rev-vdW-DF2 run on CH3C(CH)NCHCHN adsorbed on Al/Ni-terminated NiAl(110) finished: shortest C–Ni bond length between adsorbate and surface = 2.06 Å, shortest C–Al bond length between adsorbate and surface = 2.25 Å, shortest N–Al bond length between adsorbate and surface = 1.93 Å, shortest N–Ni bond length between adsorbate and surface = 2.04 Å, max. C-C bond length (adsorbate) = 1.50 Å, longest intra-adsorbate C-N bond length = 1.39 Å
rev-vdW-DF2 run on CH2C(CH)O adsorbed on the Ni(111) surface finished: shortest C–Ni bond length between adsorbate and surface = 1.92 Å, shortest O–Ni bond length between adsorbate and surface = 1.97 Å, longest intra-adsorbate C-H bond length = 1.11 Å, max. C-C bond length (adsorbate) = 1.48 Å, carbon–oxygen bond length in the adsorbate = 1.35 Å
rev-vdW-DF2 run on CH3CH(CH2)NCHCNCCH2 adsorbed on Ni-terminated δ-Ni2Si(100) (axes b < a < c) finished: shortest C–Ni bond length between adsorbate and surface = 1.93 Å, shortest N–Ni bond length between adsorbate and surface = 1.94 Å, max. C-C bond length (adsorbate) = 1.53 Å, longest intra-adsorbate C-N bond length = 1.47 Å
r2SCAN+rVV10 run on Cr(CO)6 on unpassivated NiSi(010) in Pnma notation (short axis = b), adsorbed as the whole molecule, 0.89 per square nanometre (remark: the thin slab distorts; the surface is metastable, as it has a lower form; at best metastable, as a reacted form is lower in r2SCAN+rVV10) finished: shortest bond from adsorbate C to surface Ni = 2.04 Å, shortest bond from adsorbate C to surface Si = 1.88 Å, shortest bond from adsorbate O to surface Si = 1.68 Å, largest-magnitude change in C-O bond length on adsorption (signed) = 0.227 Å, largest-magnitude change in Cr-C bond length on adsorption (signed) = 0.202 Å